Calculated properties

formula; system; functional; density of electronic states g(E) within roughly 0.4 eV on either side of the Fermi level [states/eV per atom]
NiSeS; N replacing S (N_S) in a sheet, with 12.5% nitrogen; DFT-LDA; 0.575